First-principles data

When a C dangling bond back-bonded to three Si atoms near the interface of SiO2 on the polar faces of 4H-SiC (model 3) (0.8 Å into the 4H-SiC from interface 2, the C face, (000-1), of 4H-SiC against SiO2, total charge +1, reaction: C-H → bare C + H in a nearby bond) is calculated with DFT (r2SCAN) (remark: one path at one site in one model; the bonds that change differ from those named; the same calculation in HSE06 missed its lab check), the energy of the transition state relative to the neutral passivated site alone and a hole at the valence edge of 4H-SiC is 3.40 eV and the energy of the final state relative to the neutral passivated site alone and a hole at the valence edge of 4H-SiC is 2.61 eV.